DFT results

Mo$_2$TiWTe$_8$ (Imm2) was studied in DFT (LDA), where its electronic DOS in a window of about ±0.4 eV centered on the Fermi energy equals 0.449 states/eV per atom.
Within DFT-r2SCAN, Au$_5$AgCo (R3m) (spins alternating (11-20) planes) is found to have an electronic DOS in a window of about ±0.4 eV centered on the Fermi energy of 0.335 states/eV per atom, a largest atomic spin magnetic moment of 2.018 Bohr magnetons and a total energy with respect to the ferromagnetically initialised solution of -29.96 meV per Co atom.
Within DFT-HSE06, Ba2Mg4Cu2ZnCd (P4mm) (remark: doubtful) is found to have an electronic DOS in a window of about ±0.4 eV centered on the Fermi energy of 0.516 states/eV per atom.
Within r²SCAN+rVV10, SnNi$_{10}$SiSe$_4$ (Cmmm) is found to have an electronic DOS in a window of about ±0.4 eV centered on the Fermi energy of 0.575 states/eV per atom.